formula	system	method	remark	result
decomposition of surface-bound HCOOH to surface-bound COOH and H on Ru(0001) with 9.8 coadsorbed O atoms per nm²	surface cell area 1.02 nm²	harmonic transition-state theory on r2SCAN+rVV10//rev-vdW-DF2	the same calculation in rev-vdW-DF2 missed its lab check on clean surfaces' barriers; the barrier may be too high, as the path starts above the reactants' lowest state; any barrier to entering the layer is left out	log10 of the reactive uptake coefficient at 300 °C, excluding site blocking by the layer -3.1
H₂O* → OH* + H* on Ir(211) precovered with 1.8 CH₂CHCH₂/nm²	surface cell area 1.09 nm²	harmonic transition-state theory on rev-vdW-DF2	this method missed its lab check on clean surfaces' barriers; any barrier to entering the layer is left out	log10 of the reactive uptake coefficient at 300 °C, excluding site blocking by the layer -1.2
the reaction Co(CH2CHCH2)(CO)3* → Co(CH2CHCH)(CO)3* + H* on Co/Si-terminated CoSi(100) precovered with 20.5 Co per nm²	1.56 nm² cell	harmonic transition-state theory on r2SCAN+rVV10//rev-vdW-DF2	the same calculation in rev-vdW-DF2 missed its lab check on clean surfaces' barriers; the energy of spin polarization is rev-vdW-DF2's; DFT didn't follow the whole path; the slab's lower magnetic state isn't used; may be too fast, as any rise to the separated fragments isn't counted	log10 of the reaction probability per gas-surface collision at 300 °C 0.0
reaction N2H4* → 2 NH2* on Rh(111) precovered with 1.3 hfac per nm²	1.57 nm² cell, hfac: hexafluoroacetylacetonate	harmonic transition-state theory on r2SCAN+rVV10//rev-vdW-DF2	the same calculation in rev-vdW-DF2 missed its lab check on clean surfaces' barriers; any barrier to entering the layer is left out; the slab's lower magnetic state isn't used	log10 of the reactive uptake coefficient at 300 °C, excluding site blocking by the layer 0.0
cleavage of SiH₃Cl* into SiH₂Cl* + H* on a CoSi₂(111) slab terminated by Si and pre-covered by 1.8 PF₃ per nm²	surface cell area 1.12 nm²	harmonic transition-state theory on rev-vdW-DF2	this method missed its lab check on clean surfaces' barriers; any barrier to entering the layer is left out; the saddle is mainly another motion than the bond's breaking; DFT didn't follow the whole path	log10 of the reactive uptake coefficient at 300 °C, excluding site blocking by the layer -4.1
the reaction Mo(C6H6)(CO)3* → Mo(C6H6)(CO)2* + CO* on Mo(110) precovered with 9.1 NH per nm²	1.75 nm² cell	harmonic transition-state theory on rev-vdW-DF2	this method missed its lab check on clean surfaces' barriers; the barrier may be too high, as the path starts above the reactants' lowest state; counts from the reactant's rearranged layer; the top may be too high, as its layer is in a higher form than the reactant's; may be too fast, as any rise to the separated fragments isn't counted	log10 of the reactive uptake coefficient at 300 °C, excluding site blocking by the layer 0.0
decomposition of MoI₄* to MoI₃* + I* over silicon-terminated Mo₃Si(110) with preadsorbed chlorine (7.4 atoms/nm²)	surface cell area 1.35 nm²	harmonic transition-state theory on rev-vdW-DF2	this method missed its lab check on clean surfaces' barriers; the layer rearranges into a higher form than its reference, and a lower one may exist; any barrier to entering the layer is left out; may be too fast, as any rise to the separated fragments isn't counted	log10 of the reactive uptake coefficient at 300 °C, excluding site blocking by the layer -0.1
decomposition of SiH₂I₂* to SiH₂I* + I* over silicon-terminated NbSi₂(10-12) with preadsorbed chlorine (9.1 atoms/nm²)	surface cell area 1.53 nm²	harmonic transition-state theory on r2SCAN+rVV10//rev-vdW-DF2	the same calculation in rev-vdW-DF2 missed its lab check on clean surfaces' barriers; the layer has a lower arrangement that the search missed; the surface itself rearranges; counts from the reactant's rearranged layer; the top may be too high, as its layer is in a higher form than the reactant's; the search may have missed a lower arrangement of the layer; may include a further rebuilding of the surface	log10 of the reactive uptake coefficient at 300 °C, excluding site blocking by the layer -29.9